compound, symmetry, method, density of states at the Fermi level [per eV per atom]
FeV4S8, "P63/mmc, No. 194", DFT-r2SCAN, 0.10
Ti5CoNi4, "P4/mmm, No. 123", DFT-r2SCAN, 0.87
V4Rh3Pt, Pmma, DFT-r2SCAN, 0.92
RuInSn, "P4/nmm, No. 129", DFT-r2SCAN, 0.29
ordered YTe0.5Se0.125S0.375, "R-3m, No. 166", r²SCAN+rVV10, 0.31
ScRuB4, Pbam, DFT-r2SCAN, 0.16
Pd14GaSn, P4/mmm, DFT-r2SCAN, 0.87
Gd3Ni5Al19, "Cmcm, No. 63", DFT-r2SCAN, 0.25
Ca3Ni4As4, "Immm, No. 71", DFT-r2SCAN, 0.53
Hf6In2N, "Fm-3m, No. 225", DFT-r2SCAN, 0.99
TiPtAl, "P63/mmc, No. 194", DFT-r2SCAN, 0.36
Pt12AuIn3, P4/mmm, DFT-r2SCAN, 0.98
Ti10Sn3Sb3, P-62m, DFT-r2SCAN, 0.53
YMg2Sn2, "Cmcm, No. 63", DFT-r2SCAN, 0.30
Y3TaB7, "Cmcm, No. 63", DFT-r2SCAN, 0.30
Cu6Si, "R-3m, No. 166", DFT-r2SCAN, 0.27
YZn11Ge, "C2/m, No. 12", DFT-r2SCAN, 0.24
BaTiCuAs2, I-4m2, DFT-r2SCAN, 0.59
BaMg2RhZn, "P4/mmm, No. 123", DFT-r2SCAN, 0.56
Sr2CuAg2, "C2/m, No. 12", DFT-r2SCAN, 0.48
Y6AuS5, "C2/m, No. 12", DFT-r2SCAN, 0.36
SrMg2Pd2, "I4/mmm, No. 139", DFT-r2SCAN, 0.46
Ni4RuAl5, P4/mmm, DFT-r2SCAN, 0.45
La6CoIn2C, "R-3, No. 148", DFT-r2SCAN, 0.71